Zr2CoH5 [P4/ncc]
functional: DFT-r2SCAN
average interband ε₂ between 800 and 2500 nm: 26

ScTiRu2 [P4/mmm]
functional: DFT-r2SCAN
interband contribution to ε2 at 3 eV: 26
interband contribution to ε2 at 5 eV: 13

tetragonal BaSrHfO4 [I4mm]
functional: DFT-r2SCAN
⟨V_Bader⟩(Ba): 23.5 Å^3
⟨V_Bader⟩(Sr): 17.9 Å^3
⟨V_Bader⟩(Hf): 9.6 Å^3
⟨V_Bader⟩(O): 15.2 Å^3

SrY(BO3)2 [R-3]
functional: DFT-r2SCAN
plasma energy: 0.98 eV
root-mean-square Fermi velocity: 0.92 ×10⁵ m/s
ρλ: 51.3 ×10⁻¹⁶ Ω m²
lowest plasma frequency ωp: 0.57 eV
largest intraband plasma frequency: 1.13 eV
product of bulk resistivity and mean free path (ρ0λ) along the optimal axis: 40.1 ×10⁻¹⁶ Ω m²

tetragonal Rb2PaTaO6 [P4mm]
functional: r2SCAN shifted to the HSE06 gap
static refractive index n(0): 1.98
high-frequency dielectric constant ε∞: 3.91
refractive index at a wavelength of 589 nm: 2.02
optical birefringence (λ → ∞): 0.014
birefringence at a wavelength of 589 nm: 0.018
Abbe number Vd: 35

rhombohedral Y8Ge3SeS4 [R-3m]
functional: DFT-r2SCAN
unscreened free-carrier plasma energy ħω_p: 3.64 eV
lowest plasmon energy ħω_pl: 16.52 eV
αs (opaque sample): 62 %
visible light transmission (VLT) through a 10 nm film: 46 %
energy width ΔE of the hyperbolic window: 0.00 eV
average interband ε₂ between 800 and 2500 nm: 5.7

cubic LiCaIrH6 [F-43m]
functional: r2SCAN shifted to the HSE06 gap
photon energy at which the direct absorption coefficient reaches 10 μm⁻¹: 5.92 eV
absorption coefficient at 589 nm from direct transitions: 0.00 per μm
ideal PCE at 0.5 μm absorber thickness (direct transitions only): 0.0 %

La2PtS [R-3m]
functional: r2SCAN+rVV10
orbital-resolved DOS at EF for La 5d (eV⁻¹ per La atom): 0.77
orbital-resolved DOS at EF for La 4f (eV⁻¹ per La atom): 0.079
orbital-resolved DOS at EF for Pt 5d (eV⁻¹ per Pt atom): 0.070
orbital-resolved DOS at EF for S 3p (eV⁻¹ per S atom): 0.059

rhombohedral YMnNi2 [R-3m]
functional: DFT-r2SCAN
volume-normalized absorption cross section of a small nanosphere in water (400–700 nm): 16 μm²/μm³
volume-normalized absorption cross section of a small nanosphere in water (700–1350 nm): 4.6 μm²/μm³

rhombohedral Cs2KNpF6 [R-3m]
functional: DFT-r2SCAN
net magnetization: 0.4 Bohr magnetons per atom

KTlZn2Cl8 [C2/m]
functional: r2SCAN+rVV10
electron effective mass: 1.30 mₑ

monoclinic KAsSe2 [Cc]
functional: r2SCAN+rVV10
DOS effective mass md* of the conduction band: 1.2 mₑ
CB effective density of states at 300 K: 3.5e+19 cm⁻³
energy separation to the next conduction band: 0.00 eV
hole effective mass: 3.5 mₑ
valence-band density-of-states effective mass: 5.8 mₑ
effective density of states for holes at T = 300 K: 3.5e+20 cm⁻³

tetragonal BaTi2Nb2O6 [P4/mmm]
functional: r2SCAN+U
⟨V_Bader⟩(Ba): 21.3 Å^3
⟨V_Bader⟩(Ti): 8.4 Å^3
⟨V_Bader⟩(Nb): 14.0 Å^3
⟨V_Bader⟩(O): 12.1 Å^3

ScTiRh [P4/nmm]
functional: DFT-r2SCAN
CIELAB lightness L*: 80
color coordinate a*: 0.00
b* coordinate in CIELAB colour space: 11
chroma (C*ab): 11

orthorhombic MgTi5In2 [Amm2]
functional: DFT-r2SCAN
volume: 19 Å³/atom

tetragonal Mg4Au5Ga [P4/mmm]
functional: DFT-r2SCAN
volume: 17 Å³/atom

monoclinic Cu2CdI3Br [Cm]
functional: r2SCAN+rVV10
electric field gradient Vzz at Cu: -0.48 ×10²¹ V/m²
EFG asymmetry parameter η at the Cu site: 0.73
Cu NQCC (absolute value): 2.55 MHz
highest NQR transition frequency for Cu: 1.38 MHz
electric field gradient Vzz at Cd: -0.80 ×10²¹ V/m²
EFG asymmetry parameter η at the Cd site: 0.50

cubic VCoRuSi [F-43m]
functional: DFT-r2SCAN
interband contribution to ε2 at 0.5 eV: 25
interband contribution to ε2 at 0.75 eV: 25
interband contribution to ε2 at 1 eV: 29
interband contribution to ε2 at 1.25 eV: 19
interband contribution to ε2 at 1.5 eV: 12
interband contribution to ε2 at 2 eV: 12

orthorhombic YAg5Se4 [Immm]
functional: DFT-r2SCAN
volume: 24 Å³/atom

La4CoSnSb [Cmcm], 119Sn Mössbauer spectrum
functional: DFT-r2SCAN
isomer shift (IS) at the Sn site relative to CaSnO3 or SnO2: 1.86 mm/s
quadrupolar splitting for Sn: 0.31 mm/s
electric field gradient Vzz at Sn: -3.70 ×10²¹ V/m²
EFG asymmetry parameter η at the Sn site: 0.13

hexagonal Zr6VAs2 [P-62m]
functional: DFT-r2SCAN
theoretical E_gap: 0.0 eV

monoclinic CeSmHo2N4 [P2/m]
functional: DFT-r2SCAN
enthalpy of formation: -1.9 eV/atom

Ra2Pu2O7 [Imma]
functional: r2SCAN+U
total spin mag. moment incl. SO coupling: 5.69 μB per formula unit

tetragonal silver aluminium telluride (AgAlTe2) [I-42d]
functional: r2SCAN+rVV10
single-crystal elastic constant C11: 65.9 GPa
single-crystal elastic constant C12: 41.6 GPa
single-crystal elastic constant C13: 43.4 GPa
single-crystal elastic constant C33: 61.1 GPa
single-crystal elastic constant C44: 23.2 GPa
single-crystal elastic constant C66: 23.5 GPa

hexagonal CoAgZn6 [P-6m2]
functional: DFT-r2SCAN
net magnetization: 0.0 Bohr magnetons per atom

YScAsTe [R3m]
functional: r2SCAN+rVV10
bulk modulus: 78 GPa

trigonal La3Ni2Ru2P4 [P-3m1]
functional: DFT-r2SCAN
average QTAIM charge of La: 1.53 e
average QTAIM charge of Ni: -0.35 e
average QTAIM charge of Ru: -0.09 e
average QTAIM charge of P: -0.93 e

orthorhombic BaAl2Sn2 [Pnma]
functional: DFT-r2SCAN
plasma energy: 1.75 eV
root-mean-square Fermi velocity: 5.01 ×10⁵ m/s
ρλ: 85.0 ×10⁻¹⁶ Ω m²
lowest plasma frequency ωp: 1.16 eV
largest intraband plasma frequency: 2.43 eV
product of bulk resistivity and mean free path (ρ0λ) along the optimal axis: 47.3 ×10⁻¹⁶ Ω m²

rhombohedral Ni2Fe3V(PO4)6 [R3]
functional: r2SCAN+U
electric field gradient Vzz at V: 0.57 ×10²¹ V/m²
EFG asymmetry parameter η at the V site: 0.00
V NQCC (absolute value): 0.722 MHz
highest NQR transition frequency for V: 0.155 MHz

KB3N2H12 [Cmcm]
functional: DFT-r2SCAN
electron effective mass along [100]: 0.51 mₑ
electron effective mass along b: 1.1 mₑ
electron mass parallel to the c-axis: 1.1 mₑ

orthorhombic C16H16CaO5S [Cmc21]
functional: r2SCAN+rVV10
B/G: 2.58
longitudinal wave speed cL: 3.58 km s⁻¹
shear wave velocity: 1.81 km s⁻¹
average acoustic velocity: 2.03 km s⁻¹
Debye temperature θD: 279 K
minimum lattice thermal conductivity: 0.85 W m⁻¹ K⁻¹

SrCaB2O5 [Pbca]
functional: DFT-r2SCAN
bulk modulus: 79 GPa